Task: estimate the BEEF-vdW on rev-vdW-DF2 geometries result for an ordered monolayer of the carboxylic acid C7H6O2 (R-COOH → RCOO* + ½ H2, R = phenyl) on bare WC(0001), ending in W (remark: not checked against measurements; a small difference, which magnifies errors; at one density or more, a carboxylate has bent over, and binds through its carbon too; at one density or more, a ring has leant over, and binds through its carbons).
Answer: reaction energy per additional molecule as coverage goes from 3.42 to 3.90 nm⁻² (negative if favourable) -3.1 eV and reaction energy per additional molecule as coverage goes from 3.90 to 4.55 nm⁻² (negative if favourable) -2.0 eV

Q: What does r2SCAN+rVV10 on rev-vdW-DF2 geometries give for an ordered monolayer of the thiol C18H38S (R-SH → RS* + ½ H2, R = octadecyl) on bare β-Mo2N(001) (remark: not checked against measurements; r2SCAN+rVV10's magnetism here may be an artefact; the uncoated surface has a lower, rebuilt form; a small difference, which magnifies errors)?
A: The reaction energy per additional molecule as coverage goes from 3.69 to 5.54 nm⁻² (negative if favourable) is -3.1 eV.